Compound & Symmetry & Case & Method & Mean NN distance [Å] & Shortest center-to-vertex distance in the Te coordination polyhedron [Å] & Longest center-to-vertex distance in the Te coordination polyhedron [Å] \\
\hline
CdS$_3$TeZn$_3$ & Cm & +3% uniaxial strain along [100], other dimensions held & HSE06 & 2.453 & 2.591 & 2.737 \\